[r2SCAN] AgZnSb in Aem2: L* value = 78, CIELAB a* (+ red, − green) = 0.00, color parameter b* = -1, C* = 1
[r2SCAN] Zn2Au3Ag2 in C2/m, #12: L* value = 91, CIELAB a* (+ red, − green) = 0.00, color parameter b* = 13, C* = 13
[r2SCAN] Al7Cu2LaCa2 in R-3m, #166: L* value = 82, CIELAB a* (+ red, − green) = -1, color parameter b* = 3, C* = 3
[r2SCAN] AlEr in Pbcm, #57: L* value = 79, CIELAB a* (+ red, − green) = 1, color parameter b* = 4, C* = 4
[r2SCAN] Pt6Mg8Sc in R-3, #148: L* value = 77, CIELAB a* (+ red, − green) = 1, color parameter b* = -2, C* = 3
[r2SCAN] HfZn2Al in P4/mmm: L* value = 75, CIELAB a* (+ red, − green) = -2, color parameter b* = -2, C* = 3
[r2SCAN] Ga2AgLa8 in C2/m, #12: L* value = 84, CIELAB a* (+ red, − green) = 0.00, color parameter b* = 1, C* = 1
[r²SCAN+rVV10] TaMnS4 in C2/m, #12: L* value = 68, CIELAB a* (+ red, − green) = -3, color parameter b* = 1, C* = 3